First-principles data

* delafossite AgAlO2 in R-3m, +2.4% biaxial strain in the (10-10) plane: DFT (PBEsol) lowest zone-center optical phonon frequency (negative if imaginary) 101.9 cm-1, average electronic part of the relative permittivity 6.106, isotropically averaged refractive index n(λ → ∞) 2.471